amorphous Fe-Nb-B alloy (18 at.% Nb and 13 at.% B, balance Fe)
functional: r2SCAN
remark: a learned potential made the glass; the density missed its lab check
mean coordination by solid-angle shells: 12.290
mean bond length by solid-angle shells: 2.586 Å

TaN/AlGaN2(10-10) metal-semiconductor junction
functional: r2SCAN
interfacial energy σ: 0.15 J/m^2